Computed values

DFT (PBEsol) run on Zn2ZrHf (space group P4mm, #99) finished: DOS within ~0.2 eV of EF = 0.704 states/eV per atom, average Fermi velocity = 3.528 10⁵ m/s, VRH shear modulus G = 47.96 GPa, Young's modulus E in the Hill approximation = 125.2 GPa, C11 = 150.4 GPa, C12 = 72.93 GPa
DFT-LDA run on InAuSc2 (space group P4/mmm, #123), pressure: 2 GPa finished: DOS within ~0.2 eV of EF = 0.759 states/eV per atom